| Formula | Space group | Case | Theory | Result | measured |
|---|---|---|---|---|---|
| HfZr2N4 | I-42d, no. 122 | - | r2SCAN | mass density 9.01 g/cc; energy above the convex hull of competing phases 71 meV per atom; cohesive energy 7.04 eV/atom | - |
| Pd3AuSb6Te2 | R-3, no. 148 | - | r2SCAN | mass density 8.65 g/cc; energy above the convex hull of competing phases 46 meV per atom; cohesive energy 3.21 eV/atom; DOS at E_F 0.46 per eV per atom | - |
| Bi3TeSe6 | P21/m, no. 11 | - | r2SCAN+rVV10 | mass density 6.72 g/cc; energy above the convex hull of competing phases 69 meV per atom; cohesive energy 2.90 eV/atom; DOS at E_F 0.05 per eV per atom | - |
| theta-Al2O3 | - | - | r2SCAN | mass density 3.62 g/cc; energy above the convex hull of competing phases 21 meV per atom; cohesive energy 6.43 eV/atom | density 3.56 g/cm³ (θ, 293 K); Al2O3 (α, R-3c): cohesive energy 3052 kJ/mol (0 K, from formation enthalpies) |
| BaMg2Cd2Te5 | P-4m2, no. 115 | - | r2SCAN | mass density 4.96 g/cc; energy above the convex hull of competing phases 48 meV per atom; cohesive energy 2.92 eV/atom | - |
| CuPdO2 | Pmna, no. 53 | - | r2SCAN+U | mass density 7.23 g/cc; energy above the convex hull of competing phases -38 meV per atom | - |
| In3GaS4 | R3m | - | r2SCAN+rVV10 | mass density 4.48 g/cc; energy above the convex hull of competing phases 27 meV per atom; cohesive energy 3.61 eV/atom | - |
| La4Ge3 | I-43d | - | r2SCAN | mass density 6.19 g/cc; energy above the convex hull of competing phases -49 meV per atom; cohesive energy 4.88 eV/atom; DOS at E_F 0.03 per eV per atom | - |
| Fe2TaW3O12 | P-1, no. 2 | - | r2SCAN | mass density 8.11 g/cc; energy above the convex hull of competing phases 115 meV per atom; cohesive energy 6.31 eV/atom; DOS at E_F 0.35 per eV per atom | - |
| Zr4Tc | I4/m | - | r2SCAN | mass density 7.29 g/cc; energy above the convex hull of competing phases -11 meV per atom; cohesive energy 6.00 eV/atom; DOS at E_F 0.97 per eV per atom | - |
| Be2Al3BS8 | P1, no. 1 | - | r2SCAN | mass density 2.41 g/cc; energy above the convex hull of competing phases 47 meV per atom; cohesive energy 4.50 eV/atom | - |
| FeNi4Cu | C2/m, no. 12 | - | r2SCAN | mass density 9.03 g/cc; energy above the convex hull of competing phases 93 meV per atom; cohesive energy 4.51 eV/atom; DOS at E_F 1.07 per eV per atom | - |
| Hf5Mo9N5 | P4/mmm, no. 123 | - | r2SCAN | mass density 11.75 g/cc; energy above the convex hull of competing phases 6 meV per atom; cohesive energy 6.63 eV/atom; DOS at E_F 0.38 per eV per atom | - |
| GeSiH3 | C2/m, no. 12 | - | r2SCAN+rVV10 | mass density 2.37 g/cc; energy above the convex hull of competing phases 67 meV per atom; cohesive energy 3.11 eV/atom | - |
| UWO6 | P1, no. 1 | - | r2SCAN+U | mass density 7.11 g/cc; energy above the convex hull of competing phases 48 meV per atom | - |
| K4AgPO4 | P21/m, no. 11 | - | r2SCAN | mass density 2.94 g/cc; energy above the convex hull of competing phases 57 meV per atom; cohesive energy 3.96 eV/atom | - |
| Cs6Rb3AuO | Cmcm | no spin | r2SCAN | mass density 2.53 g/cc; cohesive energy 1.49 eV/atom; DOS at E_F 0.611 per eV per atom | - |
| YGeSiH4BrF2 | P2/m | - | r2SCAN | mass density 2.85 g/cc; energy above the convex hull of competing phases 69 meV per atom; cohesive energy 3.93 eV/atom | - |
| La3Ni | Pnma, no. 62 | - | PBEsol | mass density 7.00 g/cc; energy above the convex hull of competing phases 7 meV per atom; DOS at E_F 1.07 per eV per atom | - |
| Rb12Th6Se19 | Cm, no. 8 | - | r2SCAN+rVV10 | mass density 5.08 g/cc; energy above the convex hull of competing phases 31 meV per atom; cohesive energy 4.44 eV/atom | - |
| Sr8Zr2Ta19Fe14Co7Sn5Sb16S8 | Imm2, no. 44 | - | r2SCAN | mass density 9.04 g/cc; energy above the convex hull of competing phases 36 meV per atom; cohesive energy 5.17 eV/atom | - |
| CaLaC4 | I41/amd, no. 141 | - | r2SCAN | mass density 3.82 g/cc; energy above the convex hull of competing phases 54 meV per atom; cohesive energy 6.31 eV/atom; DOS at E_F 0.15 per eV per atom | - |
| GaAlSi2Se2 | P-3m1, no. 164 | - | r2SCAN+D4 | mass density 3.69 g/cc; energy above the convex hull of competing phases 17 meV per atom | - |
| Ag2ZnGeTe4 | I-42m, no. 121 | - | r2SCAN+rVV10 | mass density 5.97 g/cc; energy above the convex hull of competing phases 30 meV per atom; cohesive energy 2.91 eV/atom | - |